Compound  Symmetry  lab value  Functional  Shear modulus G [GPa]  Modulus of elasticity [GPa]  Poisson's ratio  Mass density [g cm⁻³]  Bulk modulus of elasticity [GPa]  AU
theta-Fe4Al13  C2/m  density = 3.8415 g/cm³ (monoclinic, single crystal, X-ray)  r2SCAN meta-GGA  84.8  208  0.23  3.98  126  0.16
Ba3Ga2Si4  C2/m  -  r2SCAN meta-GGA  41.6  99.4  0.20  4.69  54.1  0.09
Pd6Ge2Sb  P-62m  -  r2SCAN meta-GGA  37.2  103  0.38  10.5  139  2.1
Mg8PtIn2  Immm  -  r2SCAN meta-GGA  25.1  64.2  0.28  4.40  48.3  1.4
TaMoS4  Cm  -  r2SCAN+rVV10  37.8  92.5  0.22  5.99  40.3  5.6
Pd4AuGa  Cmmm  -  r2SCAN meta-GGA  34.0  95.6  0.41  12.6  166  5.5
theophrastite (Ni(OH)2)  -  density = 3.97 g/cm³ (β), bulk modulus = 88 GPa  r2SCAN+U+rVV10  46.3  115  0.24  4.07  64.2  0.74
C8H18Cu2I2N2  P21/c  -  r2SCAN+rVV10  4.1  10.9  0.34  2.57  10.2  3.1
ordered Cs0.5K0.5CdSb  P-3m1  -  r2SCAN+rVV10  17.0  41.5  0.22  4.86  20.4  1.4
C6H4BrNO  P21/c  -  r2SCAN+rVV10  5.4  14.2  0.31  2.05  11.7  5.5
PbCoHBP2O9  P-1  -  r2SCAN+U  37.4  95.3  0.27  4.73  68.8  0.56
LaMg12  I4/mmm  -  r2SCAN meta-GGA  30.9  73.8  0.19  2.27  40.1  0.19
HfTi2NiPd3As4  Pm  -  r2SCAN meta-GGA  58.4  154  0.32  8.72  139  0.22
Sc5Au4Zn  P4/mmm  -  r2SCAN meta-GGA  44.1  116  0.32  9.33  108  0.65
Sm2SnS5  Pbam  -  r2SCAN meta-GGA  44.6  113  0.27  5.57  80.6  0.20
CaRu2Ga2B  P4/mmm  -  r2SCAN meta-GGA  84.2  209  0.24  6.84  131  0.71
LuAg2  I4/mmm  -  r2SCAN meta-GGA  38.3  101  0.32  10.8  91.7  1.4
CrAsTe  P213  -  r2SCAN meta-GGA  55.1  133  0.21  6.48  76.8  0.10
M'-TbTaO4  -  -  r2SCAN meta-GGA  78.3  203  0.30  9.05  161  0.27
Ti2Rh2BiSb  Pm  -  r2SCAN meta-GGA  53.4  143  0.34  8.95  145  0.01
BaP4Te2  Pnma  -  r2SCAN+rVV10  21.1  52.9  0.25  4.49  33.4  1.2
LaAgAu4  F-43m  -  r2SCAN meta-GGA  20.8  59.0  0.41  14  115  0.03
LaFe2AsN  Cmcm  -  r2SCAN meta-GGA  69.2  175  0.26  7.29  122  0.32
Pd3Au2Sb  Cmmm  -  r2SCAN meta-GGA  19.6  56.2  0.43  13.7  131  11